Calculated properties

Sc₂CS (space group P6₃/mmc), Sb-on-S substitution, 1 out of 8 by r2SCAN => substitution energy 4.5 eV
wurtz-stannite Ag₂CdSiS₄, Se-on-S substitution (site 1 of 3), 1 out of 16 by vdW-DF-C09 (remark: doubtful: it includes the strain energy of another functional's geometry) => substitution energy 0.6 eV
BaLu₂O₄ (space group I4₁/amd), S-on-O substitution, 1 out of 16 by r²SCAN+D3(BJ) (remark: doubtful: it includes the strain energy of another functional's geometry) => substitution energy 2.3 eV
MgCd₂Hg₂Te₅ (space group Cm), Au-on-Hg substitution (site 1 of 2), 1 out of 6 by PBEsol => substitution energy 0.8 eV
NbS (space group P3̄m1), Bi-on-Nb substitution, 1 out of 18 by PET-MAD-S 1.6 (machine-learned potential) => substitution energy 3.8 eV
Ta (space group P63/mmc), Zr substituting for Ta (16-fold site), 1 in 36 by PET-MAD-S 1.6 (machine-learned potential) => substitution energy -0.4 eV
LiScRhSb (space group F4̄3m), Pd-on-Rh substitution, 1 out of 8 by r²SCAN+rVV10 (remark: doubtful) => substitution energy 1.2 eV
Ge4SeTe3 (space group Pm), Sb substituting for Se, 1 in 4 by HSE06 (remark: doubtful: it includes the strain energy of another functional's geometry) => substitution energy 1.0 eV
In₆PAs₂Sb₃ (space group P1), Sn-on-In substitution (site 5 of 6), 1 out of 12 by r2SCAN (remark: doubtful) => substitution energy 0.8 eV
B1 PbSe, Hf-on-Pb substitution, 1 out of 16 by r2SCAN (remark: doubtful) => substitution energy -0.2 eV
Sc₅Si₃ (space group P6₃/mcm), Bi-on-Si substitution, 1 out of 12 by r2SCAN => substitution energy 0.4 eV
Cr3Si-type Mo₃Pt, Ti-on-Mo substitution, 1 out of 24 by r2SCAN (remark: doubtful) => substitution energy -1.2 eV
Ba₂LaAg₅S₆ (space group C2/m), O-on-S substitution (next to 5 Ag), 1 out of 12 by HSE06 (remark: doubtful: it includes the strain energy of another functional's geometry) => substitution energy 0.4 eV
Cu₂CdGeSe₂Te₂ (space group Fmm2), Bi-on-Te substitution, 1 out of 8 by PBEsol => substitution energy 1.2 eV
reidite (ZrSiO4) (space group I41/a), La substituting for Zr, 1 in 4 by MACE-MPA-0 (machine-learned potential) => substitution energy 2.2 eV
Zr₅Te₄ (space group I4/m), vanadium-on-Zr substitution (12-fold site), 1 out of 15 by MS1 (remark: doubtful: it includes the strain energy of another functional's geometry) => substitution energy 1.0 eV
Mg₂SiO₄ (space group Cmc2₁), Ca-on-Mg substitution (4-fold site), 1 out of 12 by LDA (remark: doubtful: it includes the strain energy of another functional's geometry) => substitution energy -0.6 eV
Hf₂V₃Rh (space group R3̄m), Y-on-Hf substitution, 1 out of 8 by PBEsol => substitution energy 1.2 eV
Ti3AlC2 (space group P63/mmc), Pb substituting for Ti (6-fold site), 1 in 24 by r²SCAN+SOC => substitution energy 9.0 eV
Hf₂Cr₃Mn (space group R3̄m), Zr-on-Hf substitution, 1 out of 8 by r²SCAN-L (remark: doubtful: it includes the strain energy of another functional's geometry) => substitution energy 0.2 eV
TaNi₅ (space group Cmmm), Hf-on-Ta substitution, 1 out of 6 by BEEF-vdW (remark: doubtful: it includes the strain energy of another functional's geometry) => substitution energy -0.5 eV
ScSbSe₃, Pb-on-Sb substitution in a sheet, 1 out of 4 by SOGGA => substitution energy 0.1 eV
AgCuInGaSe4 (space group I-4), Zn substituting for Cu, 1 in 4 by r²SCAN+rVV10+SOC (remark: doubtful: it includes the strain energy of another functional's geometry) => substitution energy 0.2 eV
stannite Cu₂MnGeSe₄, Co-on-Cu substitution, 1 out of 8 by r2SCAN (remark: doubtful: it includes the strain energy of another functional's geometry) => substitution energy 0.8 eV
Pd₂Si (space group P31m), Bi-on-Pd substitution (4-fold site), 1 out of 18 by BLYP (remark: doubtful: it includes the strain energy of another functional's geometry) => substitution energy 3.1 eV
Ba₂ZnSi₃ (space group Fmmm), Al-on-Zn substitution, 1 out of 4 by r²SCAN+SOC (remark: doubtful: it includes the strain energy of another functional's geometry) => substitution energy 0.3 eV
chalcopyrite CuBSe2 (space group I-42d), Ge substituting for B, 1 in 8 by r2SCAN => substitution energy 1.1 eV
LaCu₂Bi₂S₂O₄ (space group C2/m), Cl-on-S substitution, 1 out of 8 by rVV10 (remark: doubtful: it relaxed to a cell whose proportions differ from the given one's by over 8%) => substitution energy -1.2 eV
In4Te2SeS (space group R3m), Bi substituting for Te (site 1 of 2), 1 in 8 by r²SCAN+D3(BJ) => substitution energy 1.5 eV
Hf₂Si (space group I4/mcm), Nb-on-Hf substitution, 1 out of 16 by r2SCAN => substitution energy 0.2 eV
Heusler MnCo₂Si (space group Fm3̄m), Ge-on-Si substitution, 1 out of 8 by PET-OMat-S (machine-learned potential) => substitution energy 0.8 eV
Hg2Zn2S3Te (space group Pm), P substituting for S (site 3 of 6), 1 in 12 by PBEsol (remark: doubtful) => substitution energy 0.9 eV